First-principles data

compound; system; functional; remark; ΔETS vs. DB⁰ + NH3(g) [eV]
an As dangling bond (backed by one Al, one Ga and one In) near the interface of Al2O3 on As-terminated In0.5Ga0.5As(001); 1.1 Å into the In0.5Ga0.5As from interface 1, the upper As-terminated (001) face of In0.5Ga0.5As against Al2O3, total charge 0, reaction: among the atoms of As• + NH3, a step that breaks As-As and N-H and forms As-H and As-N; HSE06; "one path at one site in one model; a more direct path may be much lower; an end point may not be fully relaxed; not checked against measurements"; 1.00